Pd3B (Imm2) by r2SCAN meta-GGA => interband ε2 (3 eV) 11, interband ε2 (5 eV) 5.3
orthorhombic Zn-In-Ga compound Zn2InGa4 (Immm, orthorhombic) by r2SCAN meta-GGA => interband ε2 (3 eV) 8.6, interband ε2 (5 eV) 1.7
orthorhombic Hf3P2 (hafnium phosphide) (Pnma, orthorhombic) by r2SCAN meta-GGA => interband ε2 (0.5 eV) 54, interband ε2 (0.75 eV) 35, interband ε2 (1 eV) 33, interband ε2 (1.25 eV) 26, interband ε2 (1.5 eV) 25, interband ε2 (2 eV) 19
orthorhombic Sm-Co-Ga compound SmCoGa4 (Cmcm, orthorhombic) by r2SCAN meta-GGA => interband ε2 (0.5 eV) 45, interband ε2 (0.75 eV) 52, interband ε2 (1 eV) 40, interband ε2 (1.25 eV) 35, interband ε2 (1.5 eV) 27, interband ε2 (2 eV) 25
orthorhombic Y-Au-Al compound YAuAl4 (Cmcm, orthorhombic) by r2SCAN meta-GGA => interband ε2 (0.5 eV) 63, interband ε2 (0.75 eV) 58, interband ε2 (1 eV) 50, interband ε2 (1.25 eV) 41, interband ε2 (1.5 eV) 31, interband ε2 (2 eV) 31
CaPd2Ga2 (I4/mmm) by r2SCAN meta-GGA => interband ε2 (0.5 eV) 89, interband ε2 (0.75 eV) 51, interband ε2 (1 eV) 35, interband ε2 (1.25 eV) 23, interband ε2 (1.5 eV) 20, interband ε2 (2 eV) 11
NaCl-type LuSe by r2SCAN meta-GGA => interband ε2 (3 eV) 1.8, interband ε2 (5 eV) 4.8
hexagonal Pd-Au-Al compound Pd5AuAl3 (P63/mcm, hexagonal) by r2SCAN meta-GGA => interband ε2 (0.5 eV) 63, interband ε2 (0.75 eV) 37, interband ε2 (1 eV) 35, interband ε2 (1.25 eV) 31, interband ε2 (1.5 eV) 17, interband ε2 (2 eV) 9.7
tetragonal La-Hf-Pt compound LaHfPt (P4/nmm, tetragonal) by r2SCAN meta-GGA => interband ε2 (0.5 eV) 23, interband ε2 (0.75 eV) 18, interband ε2 (1 eV) 14, interband ε2 (1.25 eV) 16, interband ε2 (1.5 eV) 20, interband ε2 (2 eV) 19
monoclinic Sn3Se4 (tin selenide) (C2/m, monoclinic) by r²SCAN+rVV10 => interband ε2 (0.5 eV) 25, interband ε2 (0.75 eV) 17, interband ε2 (1 eV) 15, interband ε2 (1.25 eV) 8.8, interband ε2 (1.5 eV) 6.4, interband ε2 (2 eV) 6.6
Y5Ir2Ag2 (Cmce) by r2SCAN meta-GGA => interband ε2 (3 eV) 9.3, interband ε2 (5 eV) 4.8
cubic Nb-Ir-Al compound Nb6Ir7Al16 (Fm-3m, cubic) by r2SCAN meta-GGA => interband ε2 (0.5 eV) 34, interband ε2 (0.75 eV) 43, interband ε2 (1 eV) 19, interband ε2 (1.25 eV) 20, interband ε2 (1.5 eV) 24, interband ε2 (2 eV) 24
PbAlTeO6 (P-31c) by r2SCAN meta-GGA => interband ε2 (0.5 eV) 0.00, interband ε2 (0.75 eV) 0.00, interband ε2 (1 eV) 0.00, interband ε2 (1.25 eV) 0.00, interband ε2 (1.5 eV) 0.02, interband ε2 (2 eV) 1.2
C15 ZrFe2 (Fd-3m, cubic) by r2SCAN meta-GGA => interband ε2 (3 eV) 15, interband ε2 (5 eV) 11
rhombohedral Sr-Rh-Cu compound SrRhCu2 (R3m, rhombohedral) by r2SCAN meta-GGA => interband ε2 (3 eV) 8.3, interband ε2 (5 eV) 4.1
orthorhombic Cu-Ga compound Cu3Ga (Imm2, orthorhombic) by r2SCAN meta-GGA => interband ε2 (0.5 eV) 58, interband ε2 (0.75 eV) 23, interband ε2 (1 eV) 14, interband ε2 (1.25 eV) 12, interband ε2 (1.5 eV) 16, interband ε2 (2 eV) 9.6